First-principles data

| Compound | Space group | System | Method | Remark | Result | observed |
|---|---|---|---|---|---|---|
| Ta-Ag-Co-Ni compound Ta2AgCo3Ni2 | Cmmm, No. 65 | - | mBEEF | - | near-Fermi-level density of states (DOS, window half-width ≈ 0.2 eV) 0.332 states/eV per atom | - |
| Mn-Fe-Co compound MnFe4Co3 | Pmm2, No. 25 | - | PBEsol+DMFT | - | largest screened d-shell local moment in the paramagnetic phase 1.373 μ_B; largest instantaneous d-electron local moment 2.180 μ_B; quasiparticle mass enhancement 2.100 | - |
| tantalum tungsten nickel silicide TaW3NiSi7 | Pmm2, No. 25 | - | PBEsol | - | average volume per atom 15.0 Å³ per atom | - |
| tin sulfide Sn2S | P6_3/mmc, No. 194 | - | r2SCAN-L | - | near-Fermi-level density of states (DOS, window half-width ≈ 0.2 eV) 0.394 states/eV per atom | - |
| Y-Pt-Au compound Y3Pt2Au3 | P-62m, No. 189 | - | HSEsol | - | calculated energy band gap 0.00 eV | - |
| calcium silver selenide CaAg2Se4 | I4_1/a, No. 88 | at 1 GPa | MS2 | - | near-Fermi-level density of states (DOS, window half-width ≈ 0.4 eV) 0.221 states/eV per atom | - |
| niobium aluminum carbide Nb4AlC2 | R-3m, No. 166 | - | PET-MAD-S 1.6 (machine-learned potential) | - | average volume per atom 14.4 Å³ per atom | - |
| lead niobium oxide PbNb2O6 | Pmma, No. 51 | - | GAM | - | ΔHf -2.02 eV per atom | - |
| lanthanum nickel manganese silicide La2Ni3MnSi4 | P-4m2, No. 115 | on the lattice of La2Ni3MnGe4 | PBEsol | doubtful | spin polarization near the Fermi level 22.42 % | - |
| Bi4As2Se3 | P-3m1 | +1.5% uniaxial strain along [1-100] | HSE06+D3 | - | mean transverse strain ε_trans -0.438 % | - |
| Zn4Cd2SSe5 | Cm, No. 8 | - | r2SCAN | - | calculated minimum vertical band gap 1.530 eV | - |
| zinc oxide ZnO | P3m1, No. 156 | +2.4% uniaxial strain along [11-20] | HSE06 | - | calculated energy band gap 2.37 eV | unstrained ZnO (phase not stated): band gap 3.44 eV (direct, extrapolated to 0 K) |